Calculated properties

Q: What does hybrid DFT (HSE06) give for SrK2AsS4 [P1]?
A: The theoretical least direct gap is 2.68 eV and the theoretical band gap with spin-orbit coupling is 2.63 eV.

Q: What does r2SCAN+rVV10 give for C10H12CuN4O6 [P-1]?
A: The theoretical least direct gap is 1.96 eV.

Q: What does hybrid DFT (HSE06) give for Li2PbHgBr6 [R3]?
A: The theoretical least direct gap is 3.13 eV, the theoretical band gap with spin-orbit coupling is 2.81 eV and the theoretical least direct gap with spin-orbit coupling is 2.91 eV.

Task: estimate the r2SCAN+U result for CoLi2Fr2O4 [P-1].
Answer: theoretical least direct gap 1.95 eV and theoretical band gap with spin-orbit coupling 1.92 eV

Task: estimate the hybrid DFT (HSE06) result for InNa2K3O4 [P2_1/c].
Answer: theoretical least direct gap 3.57 eV and theoretical band gap with spin-orbit coupling 3.57 eV

Task: estimate the hybrid DFT (HSE06) result for TiS2Cl2 [C2/m].
Answer: theoretical least direct gap 1.97 eV and theoretical band gap with spin-orbit coupling 1.94 eV

Q: What does hybrid DFT (HSE06) give for Ag2ZrP2O8 [P-3]?
A: The theoretical least direct gap is 4.87 eV and the theoretical band gap with spin-orbit coupling is 4.71 eV.

Q: What does hybrid DFT (HSE06) give for MoZrO4 [C2/m]?
A: The theoretical least direct gap is 1.71 eV.

Q: What does hybrid DFT (HSE06) give for URh2Li2S6 [C2/m]?
A: The theoretical least direct gap is 1.81 eV.

Q: What does hybrid DFT (HSE06) give for NbRhRa2O6 [Fm-3m]?
A: The theoretical least direct gap is 2.67 eV, the theoretical band gap with spin-orbit coupling is 2.61 eV and the theoretical least direct gap with spin-orbit coupling is 2.61 eV.

Task: estimate the hybrid DFT (HSE06) result for Mo4Bi2SrO16 [C2/c].
Answer: theoretical least direct gap 3.95 eV, theoretical band gap with spin-orbit coupling 3.67 eV and theoretical least direct gap with spin-orbit coupling 3.67 eV

Task: estimate the hybrid DFT (HSE06) result for MoK2I4Cl2 [C2/m].
Answer: theoretical least direct gap 0.94 eV